First-principles data

C_O-H complex near the a-HfO$_2$/a-InGaZnO$_4$ interface, 1.0 Å deep in a-InGaZnO$_4$, measured from interface 2
functional: HISS
remark: one site in one model; includes a wider rearrangement of the stack; the passivant doesn't stay bonded at the defect; an unsure charge correction; not checked against measurements
passivation energy with respect to molecular H$_2$ for E$_F$ at midgap of amorphous InGaZnO$_4$ (exothermic < 0): -1.30 eV

N replacing O, with added H, close to the interface of the a-SiO$_2$/a-InGaZnO$_4$ heterostructure, model no. 2, 6.4 Å deep in a-InGaZnO$_4$, measured from interface 1
functional: DFT-r2SCAN
remark: one site in one model; its depth differs with its charge; not checked against measurements
passivation energy with respect to molecular H$_2$ for E$_F$ at midgap of amorphous InGaZnO$_4$ (exothermic < 0): -1.68 eV

N on Ge's site with added H near the interface of pseudomorphic Si0.5Ge0.5 on Si(001), 3.1 Å from interface 1 on the Si$_{0.5}$Ge$_{0.5}$ side
functional: DFT-HSE06
remark: one site in one model; the passivant doesn't stay bonded at the defect; not checked against measurements
passivation reaction energy relative to H$_2$ molecules, with the Fermi level at Si$_{0.5}$Ge$_{0.5}$ midgap (negative if exothermic): -0.30 eV